Simulation summary

| Compound | Case | Theory | Remark | Result |
|---|---|---|---|---|
| MoHO2Cl(a) → MoO2Cl(a) + H(a) on the Mo(110) facet | - | RPBE//rev-vdW-DF2 | this method puts whole depositions too far uphill | reaction energy (each species adsorbed separately) -0.04 eV |
| Si(100) 2×1 with both atoms of every dimer bearing one H | etch step (*O)2(*SiH)SiH + H(g) → (*O)(*SiH)SiH2 + *O• (H• breaking the Si-O back bond, from the Si side; O inserted in two of its back bonds), 1.18 nm² cell | r²SCAN+rVV10 | not checked against measurements; other bonds change too | reaction energy (from the separated reactants to the product) -1.75 eV |
| reaction MeCpH* → (MeCp)* + H* on Rh(211) | MeCpH: 1-methylcyclopentadiene | optB88-vdW//rev-vdW-DF2 | not checked against measurements | reaction energy (each species adsorbed separately) -0.21 eV |
| H atom transfer from adsorbed (CH3)3CNH2 to the Si-terminated Mo3Si(110) surface, leaving (CH3)3CNH* | - | r²SCAN+rVV10//rev-vdW-DF2 | not checked against measurements | reaction energy (each species adsorbed separately) 0.08 eV |
| elementary step MoO2(NH3)Cl2* → MoO2Cl2* + NH3* on the Mo/N termination of β-Mo2N(001) | - | rev-vdW-DF2 | this method puts whole depositions too far uphill; the program warned about an electronic state | reaction energy (each species adsorbed separately) -0.17 eV |
| bare W(110) surface | reaction [S]* + ZrCl4 → Cl* + [S]ZrCl3* at a full inhibitor layer of butanethiol (bound by BuSH → C4H9* + S* + ½ H2; 2.7 per nm²), 1.48 nm² cell | optB88-vdW//r²SCAN+rVV10 | not checked against measurements | reaction energy (from the separated reactants to the adsorbed products) -0.81 eV; reaction energy (from the separated reactants to the separated products) 3.81 eV |
| amorphous Al2O3 with 7.2×10¹⁴ OH/cm² | reaction [C3H7O]* + MoCl5 → Cl* + [C3H7O]MoCl4 at a full inhibitor layer of isopropanol (bound by iPrOH + OH* → C3H7O* + H2O; 3.6 per nm²), less one molecule per cell,, 1.11 nm² cell | HSE06-D3(BJ)//r²SCAN+rVV10 | not checked against measurements; one patch of a glass that a learned potential made; the slab has a lower form | reaction energy (from the separated reactants to the adsorbed products) -1.76 eV; reaction energy (from the separated reactants to the separated products) -0.64 eV |
| clean Si(001)-(2×1) apart from the reaction site | reaction CH3* + H* → CH4(g) (recombinative desorption) at neighbouring atoms of two dimers in one row (Si-CH3 and Ge-H), 2.36 nm² cell | HSE06-D3(BJ)//r²SCAN+rVV10 | not checked against measurements | reaction energy (to the separated products) 1.23 eV; reaction energy (to the adsorbed products, before desorption) 1.01 eV; desorption energy of the gaseous product 0.23 eV |
| conversion of the ring species cyclo[CH2CH2CH2CHCH]* to cyclo[CH2CH2CHCHCH]* with release of H* onto Ni(111) | - | rev-vdW-DF2 | not checked against measurements | reaction energy (each species adsorbed separately) -0.19 eV |
| the reaction Si2* → 2 Si* on Si-terminated CoSi2(111) | - | optB88-vdW//rev-vdW-DF2 | not checked against measurements | reaction energy (each species adsorbed separately) -0.35 eV |
| a-La2Si2O7 | reaction Si-O + H2O → Si-OH + H-O of one molecule with one Si-O bond, at one 1.62 Å bond picked for a low product, with the attacked Si bonded to 4 O, and the leaving O to 1 Si and 2 La at angles of 100° and 145° to the bond | r²SCAN+rVV10 | this method missed its lab check on reaction energies; a learned potential made the glass; other bonds change too; the search is unsure in glasses with a metal | reaction energy (from the free gas and the empty glass, negative if favourable) -1.39 eV |
| dried amorphous SiO2 surface exposing strained Si sites (free OH density 1.4 nm⁻²) | reaction BCl3 → BCl2* + Cl*, 1.45 nm² cell | HSE06-D3(BJ)//r²SCAN+rVV10 | not checked against measurements; one patch of a glass that a learned potential made; the slab has a lower form | reaction energy (from the separated reactants to the adsorbed products) -2.06 eV |
| reaction AlH3* + CuI* → AlH3I* + Cu* on Cu(111) | - | optB88-vdW//rev-vdW-DF2 | this method puts whole depositions too far uphill; a bond is so stretched that an adsorbate may be little more than its pieces | reaction energy (each species adsorbed separately) 0.21 eV |
| bare Ru(0001) surface | reaction Hf(MeCp)2Me(OMe) → Hf(MeCp)2(OMe)* + Me* (Hf(MeCp)2Me(OMe) = methoxo(methyl)bis(methylcyclopentadienyl)hafnium) at a full inhibitor layer of ethanol (bound by EtOH → C2H5O* + ½ H2; 5.7 per nm²), 1.57 nm² cell | r²SCAN+rVV10 | not checked against measurements; a product has no bond to the surface, and might desorb; the inhibitors move aside, over an unknown barrier | reaction energy (from the separated reactants to the adsorbed products) 0.44 eV |
| β-Si3N4(0001) surface terminated with 6.0 OH nm⁻² and 6.0 NH nm⁻² | reaction N-H* + HfI4 → N-HfI3* + HI, 1.50 nm² cell | optB88-vdW//r²SCAN+rVV10 | not checked against measurements; other bonds change too; the slab has a lower form | reaction energy (from the separated reactants to the adsorbed products) -0.11 eV; reaction energy (from the separated reactants to the separated products) 0.30 eV; desorption energy of the gaseous product 0.41 eV |
| clean As-terminated Si(001)-(2×1) | reaction Al (adatom) + As (top layer) → Al (top layer) + As (adatom) (an adatom's exchange into the top layer), 2.36 nm² cell | r²SCAN+rVV10 | not checked against measurements | reaction energy 0.46 eV |
| the reaction CH3Cl* → CH3* + Cl* on Si/Ti-terminated C54-TiSi2(131) (axes a < b < c) | - | RPBE//rev-vdW-DF2 | not checked against measurements | reaction energy (each species adsorbed separately) -1.67 eV |
| surface step AlF* + H* → Al* + HF* on the Al/Ni-terminated NiAl(110) surface | - | r²SCAN+rVV10//rev-vdW-DF2 | this method puts whole depositions too far uphill | reaction energy (each species adsorbed separately) 2.72 eV |
| the reaction Ti(Cp)* → Ti* + (Cp)* on Si-terminated TiSi(210) (axes b < c < a) | - | optB88-vdW//rev-vdW-DF2 | this method puts whole depositions too far uphill | reaction energy (each species adsorbed separately) 1.48 eV |
| bare (10-10) surface of GaN | etch step (*N)2(*NCl)GaCl → the surface without it + GaCl(g) (GaCl leaving; once the site has reacted with 1 Cl2), 0.99 nm² cell | RPBE//r²SCAN+rVV10 | not checked against measurements | reaction energy (to the separated products) 4.68 eV |
| amorphous HfO2 with 6.7×10¹⁴ OH/cm² | reaction MoCl5 → MoCl4* + Cl* at a full inhibitor layer of acetylacetone (enol) (bound by Hacac + OH* → C5H7O2* + H2O; 3.3 per nm²), less one molecule per cell,, 1.19 nm² cell | rev-vdW-DF2//r²SCAN+rVV10 | not checked against measurements; one patch of a glass that a learned potential made; other bonds change too | reaction energy (from the separated reactants to the adsorbed products) -1.39 eV |
| CH3CNCH3* -> CH3NCCH2* + H* on RhSi(011) with the MnP structure, Si-terminated, in the b < a < c setting | - | rev-vdW-DF2 | not checked against measurements | reaction energy (each species adsorbed separately) 0.39 eV |
| H-terminated Si(001)-(2×1) with one Sn atom in the nearest equivalent surface site not bonded to the reaction site | reaction H* + H* → H2(g) (recombinative desorption) at neighbouring atoms of two dimers in one row (Si-H and Si-H), 2.36 nm² cell | HSE06-D3(BJ)//r²SCAN+rVV10 | not checked against measurements | reaction energy (to the separated products) 2.33 eV; reaction energy (to the adsorbed products, before desorption) 2.26 eV; desorption energy of the gaseous product 0.08 eV |
| fluorinated (-111)-oriented slab of monoclinic ZrO2 with 18.0 × 10¹⁴ fluorine atoms per cm² | etch step *ZrF5 + *O + HF(g) + H2O(g) → *ZrF5-F + *O-H + H2O(g) (HF splitting its H-F bond over ZrF5 and O, with H2O as the proton's relay), 1.33 nm² cell | RPBE//r²SCAN+rVV10 | not checked against measurements; other bonds change too; the product isn't quite the equation's; the surface is metastable, as it has a lower form | reaction energy (from the separated reactants to the separated products) 0.83 eV |
| non-crystalline SiCN hydrogenated to 39 at.% H (cell formula Si36N22C28H54) | reaction Si-C + HF → Si-F + H-C of one molecule with one Si-C bond, at one 1.91 Å bond picked as typical, with the attacked Si bonded to 1 N and 3 C, and the leaving C to 4 Si at angles of 99°, 102° and 108° to the bond | rev-vdW-DF2 on r²SCAN+rVV10 geometries | the same calculation in r2SCAN+rVV10 missed its lab check on reaction energies; the glass is a bond-switching model | reaction energy (from the free gas and the empty glass, negative if favourable) -0.37 eV |
| decomposition of adsorbed CH3NH2 to adsorbed CH3 and adsorbed NH2 on Al/Ir-terminated IrAl(110) | - | r²SCAN+rVV10//rev-vdW-DF2 | not checked against measurements | reaction energy (each species adsorbed separately) -0.01 eV |
| reaction 2 NH2* → NH3* + NH* on N/Ti-terminated TiN(100) | - | RPBE//rev-vdW-DF2 | not checked against measurements | reaction energy (each species adsorbed separately) 0.42 eV |
| surface reaction CH2OH_ads → CHOH_ads + H_ads on CoAl(110), Al/Co termination | - | rev-vdW-DF2 | not checked against measurements | reaction energy (each species adsorbed separately) -0.32 eV |
| reaction AlCpCl2* → AlCl2* + (Cp)* on Al/Rh-terminated RhAl(110) | - | rev-vdW-DF2 | this method puts whole depositions too far uphill | reaction energy (each species adsorbed separately) 0.09 eV |
| amorphous TiO2 with 4.1 OH per nm² | reaction [C2H3O2]* + Hf(NMe2)4 → NMe2* + [C2H3O2]Hf(NMe2)3* (Hf(NMe2)4 = tetrakis(dimethylamido)hafnium) at a full inhibitor layer of acetic acid (bound by AcOH + OH* → C2H3O2* + H2O; 4.1 per nm²), less one molecule per cell,, 1.46 nm² cell | optB88-vdW//r²SCAN+rVV10 | not checked against measurements; one patch of a glass that a learned potential made; other bonds change too | reaction energy (from the separated reactants to the adsorbed products) -1.52 eV |
| RuI2(a) → RuI(a) + I(a) on the (110) face of CsCl-prototype RuSi terminated by both Ru and Si | - | r²SCAN+rVV10//rev-vdW-DF2 | this method puts whole depositions too far uphill | reaction energy (each species adsorbed separately) 0.43 eV |
| the reaction cyclo[CH2CHCHCHCHCH]* → C6H6* + H* on Si-terminated tetragonal MoSi2(112) | - | RPBE//rev-vdW-DF2 | not checked against measurements | reaction energy (each species adsorbed separately) -0.27 eV |